DFT results

When InGaNSb(11-20) surface (#160) (slab thickness = 5.8 Å) is calculated with LDA (remark: doubtful), the work function is 4.8 eV.
When a sheet of TaNbS2Se2 is calculated with PBE, the work function is 4.9 eV.